{"formula": "Ta2AlC MAX phase", "sg": "P63/mmc", "xc": "r2SCAN", "remark": "−0.46 eV on another face", "adsorption energy of H by r2SCAN [eV]": -1.32}
{"formula": "RuTi₃", "sg": "Immm, #71", "xc": "LDA", "shear modulus [GPa]": 77, "Young's modulus [GPa]": 201}
{"formula": "scheelite-type YVO4", "sg": "I41/a", "xc": "r2SCAN", "density [g/cm³]": 4.78, "energy above competing phases [meV/atom]": 24, "cohesive energy [eV/atom]": 6.63, "observed": "YVO4 (zircon type, I41/amd): density = 4.25 g/cm³ (synthetic)"}
{"formula": "Tb2Se3", "sg": "Pnma", "xc": "HSE06", "remark": "4f levels left out", "calculated band gap [eV]": 0.92}
{"formula": "(001) AsSTh surface", "sg": "P4/nmm, #129", "xc": "r2SCAN", "remark": "on (001), N next to Th, H to S", "barrier to splitting adsorbed NH3 in r2SCAN [eV]": 1.84, "barrier to splitting gaseous NH3 in r2SCAN [eV]": 0.97, "energy of NH3's fragments side by side in r2SCAN [eV]": 0.93, "transition-state energy for splitting NH3 in r2SCAN [eV]": 0.975}
{"formula": "Cu3GeSe4", "sg": "I-42m", "xc": "r²SCAN+rVV10", "elongation of the equilibrium shape": 1.01, "flatness of the equilibrium shape": 1, "mean surface energy of the equilibrium shape [J/m²]": 0.644, "formation energy of a 5 nm particle [eV per atom]": -0.195, "sphericity of the equilibrium shape": 0.96}
{"formula": "AsK₂P₂", "sg": "Fddd, #70", "xc": "r2SCAN", "distance from the electrons' edge to the other spin's [eV]": 0.00, "electrons' distance to the next band at their edge [eV]": 0.16, "holes' least distance to the next band, among the states near their edge [eV]": 0.00, "hole mass in the lightest direction [mₑ]": 1.90, "hole mass in the heaviest direction [mₑ]": 3.59, "distance from the holes' edge to the other spin's [eV]": 0.00}
{"formula": "HfNb2C2", "sg": "Immm", "xc": "r2SCAN", "surface energy of the lowest termination of the easiest face at the C-rich limit [J/m²]": 2.19, "work function of the lowest termination of the easiest face at the C-rich limit [eV]": 3.85}